DFT results

r²SCAN gives Tm3Ni6Ge2 [Im-3m, No. 229] a formation energy of -0.62 eV/atom. r²SCAN+rVV10 predicts that the ordered In0.5Al0.5Sb (010) surface [Pmc21, No. 26] has an ionization energy of 4.85 eV. r²SCAN+U+rVV10 predicts that CuO [P-1, No. 2] has a theoretical least direct gap of 1.23 eV. HSE06 gives GdSb8(BF3)2(BF4)5F38 [Cm, No. 8] a theoretical band gap of 6.24 eV. r²SCAN predicts that Ca3AlP3 [Pnma] has a theoretical band gap of 1.20 eV. r²SCAN predicts that Ba3AlO5 [I4/mcm] has a net magnetic moment of 0.11 μB/atom. r²SCAN predicts that ordered In0.8Al0.2N [I-4, No. 82] has a density of 6.42 g/cm³, an energy above competing phases of 32 meV/atom and a cohesive energy of 4.09 eV/atom. GGA-PBEsol gives LaPd2Ga3 [P6/mmm, No. 191] a net magnetic moment of 0.00 μB/atom. r²SCAN predicts that NbV2O6 [Pmn21, No. 31] has a volume of 10.6 Å³/atom. r²SCAN+rVV10 predicts that Mg5Bi2Te2 [P-3m1, No. 164] has a volume of 30.0 Å³/atom. r²SCAN predicts that the Si27As4 (100) surface [I-43m, No. 217] has a surface energy of 1.37 J/m2. HSE06 gives Sr3SnI2 [C2/m, No. 12] a theoretical band gap of 0.73 eV. r²SCAN gives Y2Ni17 [P63/mmc] a net magnetic moment of 0.48 μB/atom. When it is measured, the saturation moment per atom is 0.242 μB (magnetic measurement). r²SCAN+U+rVV10 predicts that Sr5CuO3(O2)3 [P2/c] has a bulk modulus of 90 GPa. evGW0 from r²SCAN predicts that Mg3SiO [C2/c] has a least direct gap by evGW0 of 1.57 eV. r²SCAN predicts that TiPt6Bi [R-3m, No. 166] (ISPIN = 1) has a volume of 17.3 Å³/atom. r²SCAN predicts that Sc6VO12 [R-3, No. 148] has a net magnetic moment of 0.05 μB/atom. HSE06 gives In2V3Cl8 [P63/mmc] a theoretical band gap of 2.59 eV. HSE06 predicts that Cs2CuNbTe4 [Fddd] has a theoretical least direct gap of 1.83 eV and a theoretical band gap with spin-orbit coupling of 1.40 eV. r²SCAN+rVV10 gives Sr2SF2 [P-3m1, No. 164] a net magnetic moment of 0.00 μB/atom. r²SCAN+rVV10 predicts that Hf6Al3Ge4Si3Te2 [I-4m2] has a bulk modulus of 104 GPa. r²SCAN gives the (310) surface of Fe7Co [Im-3m] a surface energy of 2.59 J/m2. r²SCAN gives pyrochlore Tl2Ir2O7 a largest atomic moment of 0.45 μB, a magnetisation of 0.17 T, a size of the spin polarisation at Fermi level of 97 % and a lead of parallel spins over the best other order of 7 meV per magnetic atom. HSE06 predicts that BiMg8RhSn14O40 [P1, No. 1] has a theoretical band gap of 1.59 eV.